We ran HSE06+D3 on cubic FNa₃S (Pm3̄m) and found that its magnetic moment is 0.00 μB/atom.

When tetragonal KSbSr (P4/nmm) is calculated with DFT-r2SCAN, the magnetic moment is 0.00 μB/atom.

We ran DFT-r2SCAN on Heusler LuCu2In (Fm-3m) and found that its magnetic moment is 0.00 μB/atom.

When CaMgRhH6 (F-43m) is calculated with DFT-r2SCAN, the magnetic moment is 0.00 μB/atom.